Simulation summary

With rev-vdW-DF2, we obtain for Al2BGaN4 [Pmm2] (under an applied pressure of 8 GPa) a mean atomic volume of 11 Å^3/atom.
With DFT (r2SCAN), we obtain for Ba2ZrPbO6 [I4/m] (+0.8% biaxial strain in the (001) plane) a calculated electronic band gap of 2.4 eV.
Calculations on NiSn [Pnma] (-2.25% uniaxial strain parallel to [001]) with BLYP yield a near-Fermi-level density of states (DOS, window half-width ≈ 0.2 eV) of 0.289 states/eV per atom.
Calculations on InCl [Cmcm] (+2.4% uniaxial strain along [010], other dimensions held) with DFT (LDA) yield a calculated electronic band gap of 0.9 eV.